Ni2TlSe2(101) slab (I4/mmm, tetragonal), 11.0 Å thick
functional: PBEsol
work function: 4.85 eV

ZrSeTe (P-6m2, hexagonal), neutral Se monovacancy (V(Se)), 24-atom supercell, referenced to the pure elements
functional: PBE+D3(BJ)
defect formation enthalpy ΔHf: 2.06 eV

ZnIn2 (I4/mcm)
functional: PBE
enthalpy of formation: 0.03 eV atom⁻¹

SnGeO4 (I41/a), (001) surface, 8.2 Å film
functional: PBEsol+D3
remark: doubtful: it includes the strain energy of another functional's geometry
surface energy γ: 1.17 J/m2